Calculated properties

Within r2SCAN+rVV10, CaCdSi (space group P-62m) is found to have a heat of formation of -0.45 eV atom⁻¹. Within r2SCAN+rVV10, potassium hexachloroniobate(V) (space group No. 149) is found to have a heat of formation of -1.75 eV atom⁻¹. Within DFT-r2SCAN, NaMoF4 (space group No. 13) is found to have a heat of formation of -2.73 eV atom⁻¹. Within DFT-r2SCAN, NaSb3F10 (space group P63) is found to have a heat of formation of -2.59 eV atom⁻¹. Within DFT-PBE, KSiF5 (space group P63/mmc) is found to have a heat of formation of -3.12 eV atom⁻¹. Cs2CuBr2Cl2 (space group No. 139) was studied in r2SCAN+rVV10, where its heat of formation equals -1.54 eV atom⁻¹. Within DFT-r2SCAN, ScMnSi (space group P-62m) is found to have a heat of formation of -0.67 eV atom⁻¹. Ac3SiBi2 (space group No. 12) was studied in DFT-r2SCAN, where its heat of formation equals -1.02 eV atom⁻¹. Within DFT-r2SCAN, TlCa2LuO5 (space group C2/m) is found to have a heat of formation of -2.70 eV atom⁻¹. Within DFT-r2SCAN, PrAsTe (space group No. 62) is found to have a heat of formation of -1.43 eV atom⁻¹. Ni2Hf3Ta2O13 (space group No. 12) was studied in DFT-PBE, where its heat of formation equals -2.58 eV atom⁻¹. Within DFT-HSE06, BaTiSeS2 (space group No. 20) is found to have a heat of formation of -1.80 eV atom⁻¹. Within rev-vdW-DF2, matlockite-type SrBrF (space group P4/nmm) is found to have a heat of formation of -3.21 eV atom⁻¹. Within DFT-r2SCAN, CsTl2LaO5 (space group No. 123) is found to have a heat of formation of -1.71 eV atom⁻¹. Within DFT-r2SCAN, TiPtAl (space group No. 194) (no spin) is found to have a heat of formation of -0.98 eV atom⁻¹. Within r2SCAN+rVV10, Rb2Cd2O3 (space group No. 14) is found to have a heat of formation of -1.30 eV atom⁻¹.